First-principles data

pair of neutral Ca and Cd atoms in vacuum, lowest-lying state found, unrestricted orbitals
functional: scalar-relativistic CCSD(T)
remark: unlike r2SCAN's
difference between the numbers of majority- and minority-spin electrons at 2.2 Å: 0.00
difference between the numbers of majority- and minority-spin electrons at 2.4 Å: 0.00

pair of neutral Se and Rh atoms in vacuum, lowest-lying state found, unrestricted orbitals
functional: scalar-relativistic CCSD(T)
remark: unlike r2SCAN's
difference between the numbers of majority- and minority-spin electrons at 1.4 Å: 1

an isolated pair of neutral La atoms, lowest electronic state found, spin-unrestricted
functional: scalar-relativistic CCSD(T)
remark: unlike r2SCAN's
difference between the numbers of majority- and minority-spin electrons at 2 Å: 0.00
difference between the numbers of majority- and minority-spin electrons at 2.6 Å: 0.00

pair of neutral Mg and Pt atoms in vacuum, lowest-lying state found, unrestricted orbitals
functional: scalar-relativistic r2SCAN
difference between the numbers of majority- and minority-spin electrons at 0.25 Å: 0.00
difference between the numbers of majority- and minority-spin electrons at 0.3 Å: 2
difference between the numbers of majority- and minority-spin electrons at 0.35 Å: 2
difference between the numbers of majority- and minority-spin electrons at 0.4 Å: 2
difference between the numbers of majority- and minority-spin electrons at 0.45 Å: 0.00
difference between the numbers of majority- and minority-spin electrons at 0.5 Å: 2

pair of neutral Al and Fe atoms in vacuum, lowest-lying state found, unrestricted orbitals
functional: scalar-relativistic Hartree-Fock
remark: unlike r2SCAN's
difference between the numbers of majority- and minority-spin electrons at 1.5 Å: 5

pair of neutral Cr and Lu atoms in vacuum, lowest-lying state found, unrestricted orbitals
functional: scalar-relativistic r2SCAN
difference between the numbers of majority- and minority-spin electrons at 0.7 Å: 1
difference between the numbers of majority- and minority-spin electrons at 0.8 Å: 1
difference between the numbers of majority- and minority-spin electrons at 0.9 Å: 1
difference between the numbers of majority- and minority-spin electrons at 1 Å: 1
difference between the numbers of majority- and minority-spin electrons at 1.1 Å: 1
difference between the numbers of majority- and minority-spin electrons at 1.2 Å: 1

pair of neutral Ar and Tl atoms in vacuum, lowest-lying state found, unrestricted orbitals
functional: scalar-relativistic r2SCAN
difference between the numbers of majority- and minority-spin electrons at 0.3 Å: 1
difference between the numbers of majority- and minority-spin electrons at 0.35 Å: 1
difference between the numbers of majority- and minority-spin electrons at 0.4 Å: 1
difference between the numbers of majority- and minority-spin electrons at 0.45 Å: 1
difference between the numbers of majority- and minority-spin electrons at 0.5 Å: 3
difference between the numbers of majority- and minority-spin electrons at 0.6 Å: 3

pair of neutral S and Se atoms in vacuum, lowest-lying state found, unrestricted orbitals
functional: scalar-relativistic r2SCAN
difference between the numbers of majority- and minority-spin electrons at 0.2 Å: 2
difference between the numbers of majority- and minority-spin electrons at 0.25 Å: 2
difference between the numbers of majority- and minority-spin electrons at 0.3 Å: 2
difference between the numbers of majority- and minority-spin electrons at 0.35 Å: 4
difference between the numbers of majority- and minority-spin electrons at 0.4 Å: 4
difference between the numbers of majority- and minority-spin electrons at 0.45 Å: 4

an isolated pair of neutral Zn and Ag atoms, lowest electronic state found, spin-unrestricted
functional: scalar-relativistic r2SCAN
difference between the numbers of majority- and minority-spin electrons at 0.7 Å: 1
difference between the numbers of majority- and minority-spin electrons at 0.8 Å: 1
difference between the numbers of majority- and minority-spin electrons at 0.9 Å: 3
difference between the numbers of majority- and minority-spin electrons at 1 Å: 3
difference between the numbers of majority- and minority-spin electrons at 1.1 Å: 1
difference between the numbers of majority- and minority-spin electrons at 1.2 Å: 1

pair of neutral O and Hf atoms in vacuum, lowest-lying state found, unrestricted orbitals
functional: scalar-relativistic Hartree-Fock
remark: unlike r2SCAN's
difference between the numbers of majority- and minority-spin electrons at 0.6 Å: 2
difference between the numbers of majority- and minority-spin electrons at 0.7 Å: 2
difference between the numbers of majority- and minority-spin electrons at 0.8 Å: 2

pair of neutral Nb and Ru atoms in vacuum, lowest-lying state found, unrestricted orbitals
functional: scalar-relativistic LDA
remark: unlike r2SCAN's
difference between the numbers of majority- and minority-spin electrons at 0.3 Å: 1
difference between the numbers of majority- and minority-spin electrons at 0.5 Å: 1

pair of neutral In and Cs atoms in vacuum, lowest-lying state found, unrestricted orbitals
functional: scalar-relativistic Hartree-Fock
remark: unlike r2SCAN's
difference between the numbers of majority- and minority-spin electrons at 0.6 Å: 2
difference between the numbers of majority- and minority-spin electrons at 0.7 Å: 4

pair of neutral Pd and Ba atoms in vacuum, lowest-lying state found, unrestricted orbitals
functional: scalar-relativistic Hartree-Fock
remark: unlike r2SCAN's
difference between the numbers of majority- and minority-spin electrons at 0.7 Å: 4
difference between the numbers of majority- and minority-spin electrons at 0.8 Å: 4
difference between the numbers of majority- and minority-spin electrons at 0.9 Å: 2

pair of neutral He and Be atoms in vacuum, lowest-lying state found, unrestricted orbitals
functional: scalar-relativistic CCSD(T)
remark: unlike r2SCAN's
difference between the numbers of majority- and minority-spin electrons at 0.125 Å: 0.00
difference between the numbers of majority- and minority-spin electrons at 0.6 Å: 0.00
difference between the numbers of majority- and minority-spin electrons at 0.7 Å: 0.00
difference between the numbers of majority- and minority-spin electrons at 0.8 Å: 0.00
difference between the numbers of majority- and minority-spin electrons at 0.9 Å: 0.00

pair of neutral Nb and Ag atoms in vacuum, lowest-lying state found, unrestricted orbitals
functional: scalar-relativistic r2SCAN
difference between the numbers of majority- and minority-spin electrons at 0.3 Å: 0.00
difference between the numbers of majority- and minority-spin electrons at 0.35 Å: 4
difference between the numbers of majority- and minority-spin electrons at 0.4 Å: 0.00
difference between the numbers of majority- and minority-spin electrons at 0.5 Å: 6
difference between the numbers of majority- and minority-spin electrons at 0.6 Å: 4
difference between the numbers of majority- and minority-spin electrons at 0.7 Å: 4

pair of neutral S and Ca atoms in vacuum, lowest-lying state found, unrestricted orbitals
functional: scalar-relativistic PBE0
remark: unlike r2SCAN's
difference between the numbers of majority- and minority-spin electrons at 0.7 Å: 2
difference between the numbers of majority- and minority-spin electrons at 1.1 Å: 0.00
difference between the numbers of majority- and minority-spin electrons at 1.3 Å: 0.00